Calculations on a neutral tantalum vacancy (VTa) in Ta₂W₅Mo (Pbam) (32 atoms per supercell, pure elements as reference) with PBEsol yield a formation energy of 5.04 eV.